Computed values

Calculations on a (110)-oriented tetragonal intermetallic Th2Tl surface in I4/mcm (a half-occupied layer of Th termination above 2 Tl and, on the other side, a half-occupied layer of Th termination above 2 Th) with DFT (r2SCAN) yield an avg. surface energy γ_s of 1.26 J/m^2 and an average isotropic surface stress (positive = tensile) of 1.4 N/m.
With DFT (r2SCAN), we obtain for a (10-10)-oriented hexagonal intermetallic CaYPd4In2 surface in P-6m2 (CaPd2 termination above YPd2 and, on the other side, 2 In termination above YPd2) an avg. surface energy γ_s of 1.20 J/m^2 and an average isotropic surface stress (positive = tensile) of 1.1 N/m.
With r²SCAN+rVV10, we obtain for a (011) slab of monoclinic BaGa4Se7 (barium gallium selenide) in Pc (Ga termination above Ga and Se and, on the other side, BaSe termination above Ga) an avg. surface energy γ_s of 0.62 J/m^2 and an average isotropic surface stress (positive = tensile) of 0.3 N/m.
Calculations on the (10-11) surface of ScZrAu2Ga2 in P-6m2 (ending in Au over Ga and, on the other side, ending in Zr over Ga) with DFT (r2SCAN) yield an avg. surface energy γ_s of 1.63 J/m^2 and an average isotropic surface stress (positive = tensile) of 0.1 N/m.
With r²SCAN+rVV10, we obtain for a (11-1)-oriented monoclinic intermetallic Ba7SrPd3 surface in Cm (2 Ba termination above 2 Pd and, on the other side, 2 Ba termination above Pd, 2 Ba and Sr) an avg. surface energy γ_s of 0.46 J/m^2 and an average isotropic surface stress (positive = tensile) of 0.1 N/m.
With DFT (r2SCAN), we obtain for a (0001)-oriented rhombohedral intermetallic Sr2LaMg9 surface in R-3m (Mg termination above Sr and, on the other side, Sr termination above 3 Mg) an avg. surface energy γ_s of 0.71 J/m^2 and an average isotropic surface stress (positive = tensile) of 0.7 N/m.
Calculations on a (101)-oriented tetragonal intermetallic SrTiPt2Al surface in I-4m2 (Ti termination above Pt and, on the other side, Sr termination above Al) with DFT (r2SCAN) yield an avg. surface energy γ_s of 1.39 J/m^2 and an average isotropic surface stress (positive = tensile) of 1.4 N/m.
Calculations on a (112) slab of tetragonal LiCaUF8 (lithium calcium uranium fluoride) in I-4 (F termination above F and F) with r²SCAN+U yield an avg. surface energy γ_s of 0.32 J/m^2, an offset of occupied surface levels above the VB edge of 0.57 eV and an average isotropic surface stress (positive = tensile) of 0.4 N/m.